Q: What does vdW-DF-cx give for HfZrTiIn (space group Pmmm, orthorhombic) (remark: doubtful: it includes the strain energy of another functional's geometry)?
A: The mixing energy relative to HfTi2In and HfZr2In in the P4/mmm structure is 7.712 meV per atom.